First-principles data

- the gas-phase dissociative electron attachment e⁻ + SiCpF → SiF⁻ + Cp: CCSD(T)//ωB97X-D3(BJ) (remark: not checked against measurements) thermochemical threshold at 0 K 2.44 eV
- Ge-Si bond breaking by OH⁻(aq) in SiGe modeled as a Ge(GeH3)(SiH3)(OH)-SiH3 cluster, explicit solvation by 3 further H2O, 1 mol dm⁻³ etchant, by an associative mechanism: PBE0-D3(BJ)/SMD//B3LYP-D4 (remark: this method missed its lab check; no saddle was found, so a constrained structure stands in for it) ΔG_TS2 relative to the free reactants (Ge-Si breaking, T = 25 °C) 84.3 kJ mol⁻¹
- InGaZnO4 in a low-density amorphous state at 5.53 g/cm³, O atom (bonded to 3 Ga; to 1 In and 3 Ga without the defect; 2.54 Å from the defect) at an O vacancy (charge +2; the missing O was bonded to 2 Ga and 1 Zn; nearest metals Ga at 1.8 Å, Zn at 2.0 Å, Ga at 2.1 Å, Ga at 3.3 Å and Ga at 3.7 Å): r2SCAN (remark: such values missed their lab check; a learned potential made the glass; the sign means little, as η is near 1) ¹⁷O QCC (C_Q) -4.98 MHz, asymmetry parameter η of the electric field gradient tensor 0.97
- fourth transition state in the aqueous cleavage of the Si-O bond of Si(CH3)(OH)2-OSi(OH)3 (a cluster model of a low-k organosilicate) by HF with H3O⁺, 3 further explicit waters, etchant at 1 mol/L, its parts already together, associative path; at this point: Si-O breaks: B3LYP-D4/C-PCM d(Si–O) for the bond to the leaving group 2.250 Å, abs(ν_imag) 83 1/cm
- aluminum nitride (AlN), substitutional rhenium on the aluminum site (Re_Al): HSE06 lowest stable net charge -2 e
- 6-cation-layer α-Al2O3(11-20) slab (corundum, R-3c) in vacuum, indexed with a = 4.8 Å, b = 4.8 Å, c = 13.0 Å, coverage of 2 HCl per 36 Å² on each surface: r2SCAN+rVV10 (remark: not checked against measurements) average metal–oxygen bond distance for surface O bonded to 4 cations 1.93 Å, mean net Bader charge of surface O coordinated to 4 metal atoms -1.68 e, ⟨M–OH⟩ bond length for surface OH shared by 2 metal centers 1.80 Å, mean Bader charge of surface μ_2-OH -0.84 e, ⟨M–OH⟩ bond length for surface OH shared by 3 metal centers 1.94 Å, mean Bader charge of surface μ_3-OH -0.88 e
- gas-phase dissociative electron attachment e⁻ + 4-CF3C6H4NH2 → C6H6N (SMILES Nc1cc[c]cc1) + CF3⁻, parent molecule: 4-(trifluoromethyl)aniline: PBE0-D3(BJ)//ωB97X-D3(BJ) (remark: not checked against measurements) thermochemical threshold at 0 K 3.19 eV
- gaseous fluorodimethylaluminium (AlMe2F), Al atom (bonded to F and 2 C), one molecule in free space: RPBE ΔSCF on r2SCAN+rVV10 geometries (remark: its lab check passed, but lacked some of these elements) aluminum 2p3/2 core-electron binding energy shift (ΔCEBE) from Al bonded to 3 Cl in gaseous AlCl3 -2.02 eV
- reaction of adsorbed WBr with adsorbed H to give adsorbed W and adsorbed HBr on the (110) surface of tungsten: optB88-vdW//rev-vdW-DF2 (remark: this method puts whole depositions too far uphill) ΔE_r (each adsorbed species calculated separately) 2.32 eV
- CH2CCHC(CH2)O(ads) → CH2CCHCCH2(ads) + O(ads) on the Mo(111) surface: r2SCAN+rVV10//rev-vdW-DF2 (remark: the same calculation in rev-vdW-DF2 missed its lab check) forward activation barrier from the adsorbed reactant 1.01 eV
- gas-phase ion-pair formation e⁻ + TeHPh → TeH⁻ + Ph⁺ + e⁻: r2SCAN-D4//ωB97X-D3(BJ) (remark: not checked against measurements) thermochemical threshold at 0 K 8.70 eV
- gas-phase reaction RhCp(C2Me2)(CO) → RhCp(C2Me2) + CO, C2Me2: 2-butyne: a collision-limit estimate on r2SCAN-D4//PBE0-D3(BJ) (remark: not checked against measurements) upper-bound log10 k(p→∞) at 200 °C, with k in s⁻¹ 1.5, upper-bound log10 k(p→∞) at 300 °C, with k in s⁻¹ 4.3, upper-bound log10 k(p→∞) at 400 °C, with k in s⁻¹ 6.2
- amorphous In-Ga-O with In:Ga = 2:1, O atom (neighbours Ga at 2.04 Å (which has 6 O), In at 2.12 Å (5 O), In at 2.19 Å (6 O), In at 2.26 Å (7 O)), defect-free quenched configuration #2: LAK ΔSCF on r2SCAN geometries (remark: not checked against measurements; a learned potential made the glass) O 1s core-level binding energy shift relative to the O average in the defect-free film 0.48 eV
- amorphous In-Ga-Zn-O (In:Ga:Zn = 1:3:6), Zn atom (neighbours O at 1.88, 1.92 and 2.03 Å; H at 1.72 Å; nearest metal Zn at 2.69 Å; 1.72 Å from the defect) at an O vacancy holding two H (charge +1; as two H on metals; the missing O was bonded to 4 Zn; nearest metals Zn at 1.8 Å, Zn at 2.1 Å, Zn at 2.5 Å, Zn at 2.8 Å and Ga at 3.4 Å): LAK on r2SCAN geometries (remark: a learned potential made the glass; the structure isn't a minimum in HSE06; the isotropic part lacks core polarization; this form is never the stable one in HSE06) isotropic part of the ⁶⁷Zn hyperfine interaction -21.3 MHz, ⁶⁷Zn HFC tensor principal value of least magnitude -12.4 MHz, principal value of A(⁶⁷Zn) with the second-largest magnitude -22.7 MHz, largest-magnitude principal component of the zinc-67 hyperfine interaction -28.7 MHz
- fluorinated β-Ga2O3(010), θ(F) = 11.6 nm⁻², reaction Ga(Me2amd)* + 2 F* → Ga vacancy + GaF2(Me2amd)(g) (Me2amd = N,N'-dimethylacetamidinate) at a top Ga atom (originally bonded to 3 F and 2 O), A = 1.37 nm² per surface cell: ωB97M-V//r2SCAN+rVV10 (remark: not checked against measurements; the surface is metastable, as it has a lower form) ΔE_des of the etch product 5.62 eV
- amorphous In-Ga-Zn-O (In:Ga:Zn = 5:1:6), O atom (bonded to 4 Zn; 3.10 Å from the defect) at an O vacancy holding one H (charge +1; as H on metal; the missing O was bonded to 2 In and 2 Zn; nearest metals Zn at 1.9 Å, In at 2.0 Å, In at 2.2 Å, Zn at 2.4 Å and Zn at 3.0 Å): r2SCAN (remark: not checked against measurements; a learned potential made the glass; without the cell's charged background, about 0.2 eV higher per unit of positive charge; with the core hole its sign may differ) O 1s binding energy shift without final-state effects, relative to the O average in the defect-free film 0.08 eV, initial-state ΔBE(O 1s) vs. the same atom without the defect 0.09 eV